Calculated properties

r2SCAN, against HSE06's band edges predicts that H at an interstitial site in InAlP₂ (space group P-4m2) has a donor transition level below the conduction band minimum of 1.01 eV, a min(E_T − E_V, E_C − E_T) for the deepest defect level of 1.01 eV, an acceptor transition level relative to the valence band maximum of 1.26 eV and a formation energy of H_i⁺ at the VBM of 0.82 eV.
DFT-r2SCAN gives the (111) surface of Ta2VIr (space group Fm-3m) a surface energy per unit area of 3.08 J m-2.
DFT-r2SCAN predicts that Hf₃Zr₆N (space group Cmc2₁) has a D_calc of 8.61 g/cm³, a formation energy with respect to competing phases of 24 meV/atom, a cohesion energy of 6.23 eV atom⁻¹ and a total DOS at the Fermi energy of 0.67 per eV per atom.
r2SCAN+rVV10 gives K₂Cu₂SnTe₄ (space group Fmm2) a shear modulus of elasticity of 17 GPa and a Young's modulus (Y) of 43 GPa.
DFT-r2SCAN gives HfAl₂Ge(1 0 1) (space group I4/mmm) a surface energy per unit area of 1.34 J m-2.
DFT-r2SCAN gives half-Heusler HfCoBi(1 0 0) (non-spin-polarized) (remark: may be polar) a surface energy per unit area of 1.97 J m-2.
phonons alone in r2SCAN, at 300 K predicts that Ti₄SiN₃ (space group P6₃/mmc) has an electron λ_mfp (300 K, r2SCAN) of 3.4 nm.
DFT-r2SCAN gives ScGeO (space group P4/nmm) an equilibrium crystal shape (ECS) elongation of 1.03, a Wulff shape flatness of 1, an area fraction of the dominant facet family in the Wulff shape of 71 %, a ⟨γ⟩_Wulff of 0.92 J m-2, a formation energy of a 5-nanometer particle of -2.136 eV atom⁻¹ and a Wulff crystal sphericity of 0.91.
the study of adsorption in HSE06 (starting from r2SCAN's structures) gives CeHfO₄(0 1 0) (space group C2/c) an adsorption energy E_ads of H₂O calculated with the HSE06 hybrid functional of -0.83 eV, an adsorption energy E_ads of NH₃ calculated with the HSE06 hybrid functional of -0.76 eV and an E_ads(H₂O) − E_ads(NH₃) (HSE06) of -0.07 eV.
DFT-r2SCAN predicts that Ti₄AgC₃ (space group P6₃/mmc) has a shear modulus of elasticity of 88 GPa and a Young's modulus (Y) of 224 GPa.
r2SCAN+rVV10 predicts that a (1 0 0) slab of P₄S₄ (tetraphosphorus tetrasulfide) (space group P2₁/c) has a surface energy per unit area of 0.16 J m-2.
DFT-r2SCAN predicts that BaHf₄Se₈ (space group R-3m) has a D_calc of 6.37 g/cm³, a formation energy with respect to competing phases of -9 meV/atom, a cohesion energy of 5.34 eV atom⁻¹ and a total DOS at the Fermi energy of 0.33 per eV per atom.